First-principles data

We ran PBEsol on Ge3Sn in P3m1 and found that its mean atomic volume is 25.7 Å3/atom. When InGa2Al2Sb5 in Cm is calculated with PET-OMat-S (machine-learned potential), the mean atomic volume is 31.3 Å3/atom. We ran PET-OMAD-S (machine-learned potential) on ordered In0.25Ga0.75Sb in P-43m, No. 215 and found that its mean atomic volume is 30.0 Å3/atom. When WNbSi4 in P21/m, No. 11 is calculated with MACE-MPA-0 (machine-learned potential), the mean atomic volume is 14.0 Å3/atom. We ran r2SCAN on PdPtSi in Pm and found that its mean atomic volume is 14.4 Å3/atom. We ran PBE+D3(BJ) on Sn2CdZnO6 in R3, No. 146 and found that its mean atomic volume is 12.4 Å3/atom. We ran PBEsol on ordered In0.6Al0.4P in I-4m2, No. 119 and found that its mean atomic volume is 23.2 Å3/atom. We ran Stillinger-Weber (force field) on ordered Cd0.5Hg0.5S in Pca21, No. 29 and found that its mean atomic volume is 25.0 Å3/atom. We ran PBE+D3(BJ) on MgH4ZnO4 in P2/m, No. 10 and found that its mean atomic volume is 8.0 Å3/atom. When GaAlIn2P3As in Pm, No. 6 is calculated with GFN1-xTB (tight binding), the mean atomic volume is 24.2 Å3/atom. We ran PET-OMat-S (machine-learned potential) on TeSe in P4/mmm, No. 123 and found that its mean atomic volume is 27.8 Å3/atom. We ran PBE on HfNiSi4 in C2/m and found that its mean atomic volume is 15.7 Å3/atom.